Computed values

formula, system, method, remark, ionisation potential averaged over the two faces [eV], electron affinity averaged over both surfaces [eV]
"t-Hf0.5Zr0.5O2 (100) slab in vacuum (P42/nmc, 8 cation layers)", "orientation given for a 3.6 Å × 3.6 Å × 5.2 Å cell, alternating hafnium and zirconium planes, biaxial strain ε = -3%, bare surfaces", HSE06 on r2SCAN+rVV10 geometries, "not checked against measurements; the film left that phase as it relaxed, and what it became depends on the search; the k-mesh can miss a band edge", 6.80, 1.96